CrB2 (chromium diboride) (P6_3/mmc, #194), neutral Cr on the B site (site 2 of 3), 48-atom host supercell, Cr-rich regime by r2SCAN => E_form 5.51 eV
La2Zn4GaAl3 (P-4m2, #115), neutral Al vacancy defect (5-fold site), vs. pure elements, 30 atoms/cell by r2SCAN => E_form 1.71 eV
La2Ni3AgSi4 (P-4m2, #115), neutral Si vacancy defect (site 2 of 3), vs. pure elements, 30 atoms/cell by SevenNet-l3i5 (machine-learned potential) => E_form 1.96 eV
GeSi5 (R3, #146), neutral Ge on the Si site (site 6 of 6), 48-atom host supercell, Si-rich regime by PBEsol => E_form -0.07 eV
AgAlSe2 (R-3m), neutral Se-on-Al antisite, 28-atom cell, from the pure elements by AM05 => E_form 3.53 eV
Ga3AlN3As (Pm, #6), neutral N vacancy defect (site 4 of 6), vs. pure elements, 32 atoms/cell by r2SCAN (remark: doubtful) => E_form 2.54 eV
Zr2O (P-31m, #162), neutral native O interstitial, 27-atom host supercell, Zr-rich regime by PET-OMat-S (machine-learned potential) => E_form 0.90 eV
UPtAl (P-62m), neutral Pt vacancy (next to 6 Al and 3 U), 27-atom cell, from the pure elements by PET-OMat-S (machine-learned potential) => E_form 3.95 eV